## MnCoAl (I4mm), transition: Curie
r2SCAN linear response, Monte Carlo results
Curie temperature by linear response: 1041 K